Simulation summary

1. α-cristobalite SiO2(101) with 4.9 single silanols per nm², band of the Si-O stretch of O bonded to La and Si (mixed with the antisymmetric Si-O stretch of O bonded to La and two Si; one mode per cell) at the reacting site before the step La-O-H* + Hf(NMe2)4 → La-O-Hf(NMe2)3* + HNMe2 (earlier: LaCp3 binds at O-H and loses Cp as CpH, then H2O replaces the grafted group's Cp with OH, releasing CpH (twice)), 1.6 nm² cell: r²SCAN+rVV10 (remark: not checked against measurements; other bonds also changed, which the equation doesn't show) IR intensity per cell from the dynamic dipole normal to the surface 110 km/mol